Simulation summary

With r²SCAN+D3(BJ), we obtain for neutral antisite Ga on the Cd sublattice (Ga(Cd)) (site 2 of 2) in LiCdGa2 in P2/m (periodic cell with 24 atoms) a density of states within about 0.4 eV of the Fermi energy of 0.323 states/eV per atom. With rev-vdW-DF2, we obtain for SnSi2CGe2 in Imm2 (remark: doubtful: it includes the strain energy of another functional's geometry) an E_form of 0.21 eV atom⁻¹.